DFT results

| Crystal | Symmetry | System | Theory | Remark | Specific surface energy [J m⁻²] |
|---|---|---|---|---|---|
| rocksalt thorium monocarbide(001) | Fm-3m, #225 | 7.9 Å thick layer | rMS-RPBEl | doubtful: it includes the strain energy of another functional's geometry | 0.9 |
| Sc3Ir2Cu | Cmmm | (100) surface, 4.6 Å film | r2SCAN+SOC | doubtful: it includes the strain energy of another functional's geometry | 1.5 |
| La3Pd2Sn4 | C2/m | (010) surface, 4.7 Å film | PBEsol | - | 1.0 |
| ZrMoGe | Pnma | (100) surface, 10.5 Å film | PET-OMat-S (machine-learned potential) | - | 2.4 |